Compound & Space group & Case & Method & Remark & CBM effective mass [m_e] \\
\hline
MgLa$_2$TiO$_6$ & R-3, no. 148 & - & vdW-DF-cx & - & 2.09 \\
P$_2$Te$_2$S & R-3m, no. 166 & - & r2SCAN+rVV10 & - & 0.10 \\
Pb$_3$CdSeTe$_3$ & Cm, no. 8 & +3% equibiaxial strain in (001), other strain components zero & r2SCAN & - & 0.22 \\
SrWO4 & P2/c & +1.5% uniaxial strain along [001] & PBEsol & doubtful & 2.46 \\